Simulation summary

NaCu6Se4 [R-3m, no. 166]
functional: r²SCAN
mean Bader effective charge QB of Na: 0.86 e
mean Bader effective charge QB of Cu: 0.41 e
mean Bader effective charge QB of Se: -0.83 e

Ba5Nb5O14 [P2/m, no. 10]
functional: r²SCAN
mean Bader effective charge QB of Ba: 1.51 e
mean Bader effective charge QB of Nb: 2.24 e
mean Bader effective charge QB of O: -1.34 e

Na2Cu5Si4O14 [P-1, no. 2]
functional: r2SCAN+U
mean Bader effective charge QB of Na: 0.88 e
mean Bader effective charge QB of Cu: 1.25 e
mean Bader effective charge QB of Si: 3.32 e
mean Bader effective charge QB of O: -1.52 e

Mg4NiPt5 [P4/mmm, no. 123]
functional: r²SCAN
mean Bader effective charge QB of Mg: 1.62 e
mean Bader effective charge QB of Ni: 0.47 e
mean Bader effective charge QB of Pt: -1.39 e

RaGdAuSe3 [Cmcm, no. 63]
functional: r2SCAN+rVV10
mean Bader effective charge QB of Ra: 1.49 e
mean Bader effective charge QB of Gd: 1.86 e
mean Bader effective charge QB of Au: -0.22 e
mean Bader effective charge QB of Se: -1.04 e

BiAl(PO4)2 [C2/m, no. 12]
functional: r²SCAN
mean Bader effective charge QB of Bi: 2.16 e
mean Bader effective charge QB of Al: 2.62 e
mean Bader effective charge QB of P: 3.89 e
mean Bader effective charge QB of O: -1.57 e

Na3ReCl7 [Cm, no. 8]
functional: r2SCAN+rVV10
mean Bader effective charge QB of Na: 0.89 e
mean Bader effective charge QB of Re: 1.83 e
mean Bader effective charge QB of Cl: -0.64 e

Ti5Pd4In [Pmmm]
functional: r²SCAN
mean Bader effective charge QB of Ti: 1.20 e
mean Bader effective charge QB of Pd: -1.30 e
mean Bader effective charge QB of In: -0.78 e

ZrCuZn [P-6m2, no. 187]
functional: r²SCAN
mean Bader effective charge QB of Zr: 1.27 e
mean Bader effective charge QB of Cu: -0.73 e
mean Bader effective charge QB of Zn: -0.54 e

BaSr2In4 [Immm, no. 71]
functional: r²SCAN
mean Bader effective charge QB of Ba: 1.21 e
mean Bader effective charge QB of Sr: 1.31 e
mean Bader effective charge QB of In: -0.96 e

La6Bi3Te2Se [C2/m, no. 12]
functional: r2SCAN+rVV10
mean Bader effective charge QB of La: 1.53 e
mean Bader effective charge QB of Bi: -1.62 e
mean Bader effective charge QB of Te: -1.42 e
mean Bader effective charge QB of Se: -1.51 e

SrPt2Ga2 [P4/nmm, no. 129]
functional: r²SCAN
mean Bader effective charge QB of Sr: 1.44 e
mean Bader effective charge QB of Pt: -1.22 e
mean Bader effective charge QB of Ga: 0.50 e